We ran GGA-PBEsol on GaCo2Fe [#123] and found that its isotropic Young's modulus in the Voigt–Reuss–Hill (VRH) scheme is 227.9 GPa, its C11 is 353.5 GPa, its C12 is 94.69 GPa, its C13 is 186.6 GPa, its C33 is 247.1 GPa and its C44 is 148.9 GPa.
We ran GGA-PBEsol on Cd2InFe3 [#123] and found that its isotropic Young's modulus in the Voigt–Reuss–Hill (VRH) scheme is 122.5 GPa, its C11 is 209.1 GPa, its C12 is 47.29 GPa, its C13 is 94.54 GPa, its C33 is 144.3 GPa and its C44 is 69.22 GPa.
We ran GGA-PBEsol on PtIrMnTi [#47] and found that its isotropic Young's modulus in the Voigt–Reuss–Hill (VRH) scheme is 311.3 GPa, its Hill-averaged Poisson ratio is 0.264, its polycrystalline longitudinal sound velocity is 5.108 km s⁻¹, its polycrystalline transverse sound velocity is 2.894 km s⁻¹ and its Debye temperature derived from elastic moduli is 399.1 K.
When MnWN2 [P63/mmc] is calculated with GGA-PBEsol, the isotropic Young's modulus in the Voigt–Reuss–Hill (VRH) scheme is 472.2 GPa, the C11 is 614.8 GPa, the C12 is 180.8 GPa, the C13 is 148.7 GPa, the C33 is 639.2 GPa and the C44 is 144.2 GPa.
When VSnS2Se2 [#164] is calculated with rVV10, the isotropic Young's modulus in the Voigt–Reuss–Hill (VRH) scheme is 51.70 GPa, the C11 is 108.0 GPa, the C12 is 37.94 GPa, the C13 is 18.67 GPa, the C33 is 37.96 GPa and the C44 is 11.27 GPa.
We ran GGA-PBEsol on BiAsS4 [#82] (remark: doubtful: the cell is unstable against strain in DFT) and found that its isotropic Young's modulus in the Voigt–Reuss–Hill (VRH) scheme is 25.80 GPa, its Hill-averaged Poisson ratio is 0.363, its polycrystalline longitudinal sound velocity is 3.064 km s⁻¹, its polycrystalline transverse sound velocity is 1.422 km s⁻¹ and its Debye temperature derived from elastic moduli is 164.5 K.
We ran GGA-PBEsol on FeCo4Pd [P6/mmm] and found that its isotropic Young's modulus in the Voigt–Reuss–Hill (VRH) scheme is 218.3 GPa, its C11 is 383.7 GPa, its C12 is 161.0 GPa, its C13 is 125.5 GPa, its C33 is 374.1 GPa and its C44 is 47.43 GPa.
We ran GGA-PBEsol on CoOsBa2O6 [#225] (remark: not the ground state; doubtful) and found that its isotropic Young's modulus in the Voigt–Reuss–Hill (VRH) scheme is 158.1 GPa.
We ran GGA-PBEsol on Fe4MoV5 [#123] and found that its isotropic Young's modulus in the Voigt–Reuss–Hill (VRH) scheme is 210.0 GPa, its C11 is 348.2 GPa, its C12 is 193.7 GPa, its C13 is 163.1 GPa, its C33 is 369.4 GPa and its C44 is 69.93 GPa.